Calculated properties

Formula, Method, Spin moment per Zr atom [μB]
C15 ZrZn2, PBE0, 0.65